Calculated properties

r2SCAN+rVV10 predicts that the (100) NaAsS2 surface (C2/c, monoclinic) (13.2 Å thin film) has a conduction band minimum below the vacuum level of 3.46 eV.